First-principles data

Ag3AuZn (space group C2/c) was studied in hybrid DFT (HSE06), where its computed band gap Eg equals 0.0 eV.
Within hybrid DFT (HSE06), Co6PtNi (space group C2/m, no. 12) is found to have a computed band gap Eg of 0.0 eV.